Q: What does DFT-r2SCAN give for Sr2Bi2O7 in Imma, orthorhombic?
A: The formation energy is -1.88 eV per atom.